{"compound": "ZrO₂ + 6.25 at.% Y + 6.25 at.% Nb (cation basis), orthorhombic Pbca, antipolar", "system": "zero external stress, random alloy modelled by one Zr₂₈Y₂Nb₂O₆₄ SQS", "method": "r²SCAN+rVV10", "effective coordination number of Y": 6.9, "mean bond length of Y [Å]": 2.266, "effective coordination number of Zr": 6.8, "mean bond length of Zr [Å]": 2.149, "effective coordination number of Nb": 6.7, "mean bond length of Nb [Å]": 2.053}
{"compound": "tetragonal (P42/nmc) ZrO₂ co-doped with 12.5 at.% Y and 6.25 at.% W (cation basis)", "system": "zero external stress, random alloy modelled by one Zr₂₆Y₄W₂O₆₄ SQS", "method": "r²SCAN+rVV10", "remark": "the tetragonal cell is distorted, and is tetragonal only on average", "effective coordination number of Y": 7.5, "mean bond length of Y [Å]": 2.306, "effective coordination number of Zr": 6.7, "mean bond length of Zr [Å]": 2.154, "effective coordination number of W": 4.9, "mean bond length of W [Å]": 1.866}
{"compound": "P42/nmc-phase ZrO₂ with 6.25% Y and 6.25% Sc cation substitution, compensated by vacancies on 3.12% of the O sites", "system": "zero external stress, random alloy modelled by one Zr₂₈Y₂Sc₂O₆₂ SQS", "method": "r²SCAN+rVV10", "effective coordination number of Y": 7.9, "mean bond length of Y [Å]": 2.320, "effective coordination number of Zr": 6.9, "mean bond length of Zr [Å]": 2.158, "effective coordination number of Sc": 6.3, "mean bond length of Sc [Å]": 2.161}
{"compound": "Pca21-phase ZrO₂ doped with 6.25% Y and 6.25% Gd (cation-site basis) and containing 3.12% compensating O vacancies (O-site basis)", "system": "zero external stress, random alloy modelled by one Zr₂₈Y₂Gd₂O₆₂ SQS", "method": "r²SCAN+rVV10", "remark": "a more distorted form of the stress-free polar phase is lower", "effective coordination number of Y": 6.8, "mean bond length of Y [Å]": 2.294, "effective coordination number of Zr": 6.5, "mean bond length of Zr [Å]": 2.137, "effective coordination number of Gd": 6.9, "mean bond length of Gd [Å]": 2.333}
{"compound": "Hf₀.₅Zr₀.₅O₂ (polar orthorhombic Pca2₁) doped with Y on 12.5% of the cation sublattice and charge-balanced by vacancies on 3.12% of O sites", "system": "(001) thin film under +2% biaxial strain, one quasirandom Hf₁₄Zr₁₄Y₄O₆₂ supercell", "method": "r²SCAN+rVV10", "effective coordination number of Y": 6.7, "mean bond length of Y [Å]": 2.304, "effective coordination number of Hf": 6.4, "mean bond length of Hf [Å]": 2.132, "effective coordination number of Zr": 6.4, "mean bond length of Zr [Å]": 2.152}
{"compound": "polar orthorhombic (Pca21) Hf0.5Zr0.5O2 with Y on 12.5% of the cation sites and Nb on 12.5% of the cation sites", "system": "stress-free, one quasi-random Hf12Zr12Y4Nb4O64 cell", "method": "r²SCAN+rVV10", "effective coordination number of Y": 6.7, "mean bond length of Y [Å]": 2.257, "effective coordination number of Hf": 6.7, "mean bond length of Hf [Å]": 2.133, "effective coordination number of Zr": 6.7, "mean bond length of Zr [Å]": 2.145}
{"compound": "polar o-ZrO₂ co-doped on the cation sublattice with Y (6.25%) and Ta (6.25%)", "system": "(001) thin film under 0% biaxial strain, one quasirandom Zr₂₈Y₂Ta₂O₆₄ supercell", "method": "r²SCAN+rVV10", "effective coordination number of Y": 6.8, "mean bond length of Y [Å]": 2.263, "effective coordination number of Zr": 6.7, "mean bond length of Zr [Å]": 2.146, "effective coordination number of Ta": 6.6, "mean bond length of Ta [Å]": 2.045}
{"compound": "polar orthorhombic (Pca21) Hf0.5Zr0.5O2 with La on 3.12% of the cation sites, Y on 3.12% of the cation sites and compensating vacancies on 1.56% of the O sites", "system": "stress-free, one quasi-random Hf15Zr15LaYO63 cell", "method": "r²SCAN+rVV10", "effective coordination number of Y": 6.8, "mean bond length of Y [Å]": 2.267, "effective coordination number of O": 3.4, "mean bond length of O [Å]": 2.141}
{"compound": "tetragonal (P42/nmc) HfO2 with Y on 6.25% of the cation sites and compensating vacancies on 1.56% of the O sites", "system": "clamped to the polar phase's (001) plane at -2% biaxial strain, in its own lowest orientation, one quasi-random Hf30Y2O63 cell", "method": "r²SCAN+rVV10", "effective coordination number of Y": 7.8, "mean bond length of Y [Å]": 2.299, "effective coordination number of Hf": 6.8, "mean bond length of Hf [Å]": 2.132, "effective coordination number of O": 3.5, "mean bond length of O [Å]": 2.142}
{"compound": "tetragonal (P42/nmc) HfO2 with Y on 6.25% of the cation sites, Sc on 6.25% of the cation sites and compensating vacancies on 3.12% of the O sites", "system": "stress-free, one quasi-random Hf28Y2Sc2O62 cell", "method": "r²SCAN+rVV10", "remark": "the tetragonal cell is distorted, and is tetragonal only on average", "effective coordination number of Y": 7.3, "mean bond length of Y [Å]": 2.307, "effective coordination number of Hf": 6.7, "mean bond length of Hf [Å]": 2.133, "effective coordination number of Sc": 6.4, "mean bond length of Sc [Å]": 2.154}
{"compound": "layered Y-doped Pca2₁ ZrO₂, Y on 6.25% of cation sites filling adjacent cation planes ⊥ b in turn, with compensating vacancies on 1.56% of O sites", "system": "σ = 0, Zr₃₀Y₂O₆₃ supercell", "method": "r²SCAN+rVV10", "effective coordination number of Y": 6.4, "mean bond length of Y [Å]": 2.263, "effective coordination number of Zr": 6.6, "mean bond length of Zr [Å]": 2.143, "effective coordination number of O": 3.4, "mean bond length of O [Å]": 2.147}
{"compound": "P42/nmc-phase ZrO₂ with 12.5% Y and 6.25% Ce cation substitution, compensated by vacancies on 3.12% of the O sites", "system": "zero external stress, random alloy modelled by one Zr₂₆Y₄Ce₂O₆₂ SQS", "method": "r²SCAN+rVV10", "effective coordination number of Y": 7.4, "mean bond length of Y [Å]": 2.316, "effective coordination number of Zr": 6.7, "mean bond length of Zr [Å]": 2.156, "effective coordination number of Ce": 7.7, "mean bond length of Ce [Å]": 2.309}
{"compound": "P21/c Hf₀.₅Zr₀.₅O₂ with 3.12% of the cations replaced by Y and 3.12% by Ta", "system": "zero external stress, random alloy modelled by one Hf₁₅Zr₁₅YTaO₆₄ SQS", "method": "r²SCAN+rVV10", "effective coordination number of Y": 6.8, "mean bond length of Y [Å]": 2.250, "effective coordination number of Hf": 6.7, "mean bond length of Hf [Å]": 2.129, "effective coordination number of Zr": 6.7, "mean bond length of Zr [Å]": 2.140}
{"compound": "P42/nmc-phase Hf₀.₅Zr₀.₅O₂ with 12.5% Y and 6.25% Ge cation substitution, compensated by vacancies on 3.12% of the O sites", "system": "zero external stress, random alloy modelled by one Hf₁₃Zr₁₃Y₄Ge₂O₆₂ SQS", "method": "r²SCAN+rVV10", "effective coordination number of Y": 7.3, "mean bond length of Y [Å]": 2.307, "effective coordination number of Hf": 6.8, "mean bond length of Hf [Å]": 2.141, "effective coordination number of Zr": 6.5, "mean bond length of Zr [Å]": 2.145}
{"compound": "Hf₀.₅Zr₀.₅O₂ (polar orthorhombic Pca2₁) doped with Y on 6.25% of the cation sublattice and charge-balanced by vacancies on 1.56% of O sites", "system": "(111) thin film under +2% biaxial strain, one quasirandom Hf₁₅Zr₁₅Y₂O₆₃ supercell", "method": "r²SCAN+rVV10", "effective coordination number of Y": 6.4, "mean bond length of Y [Å]": 2.274, "effective coordination number of Hf": 6.6, "mean bond length of Hf [Å]": 2.141, "effective coordination number of Zr": 6.5, "mean bond length of Zr [Å]": 2.149}
{"compound": "non-polar orthorhombic (Pbcn) Hf0.5Zr0.5O2 with Y on 12.5% of the cation sites and Ta on 12.5% of the cation sites", "system": "stress-free, one quasi-random Hf12Zr12Y4Ta4O64 cell", "method": "r²SCAN+rVV10", "effective coordination number of Y": 5.8, "mean bond length of Y [Å]": 2.227, "effective coordination number of Hf": 5.7, "mean bond length of Hf [Å]": 2.082, "effective coordination number of Zr": 5.7, "mean bond length of Zr [Å]": 2.094}